DFT results

With r²SCAN-D4//ωB97X-D3(BJ), we obtain for the gas-phase dissociative electron attachment e⁻ + AlH2(OH) → AlH(OH) + H⁻ (remark: not checked against measurements) a thermochemical threshold Eth(0 K) of 2.72 eV.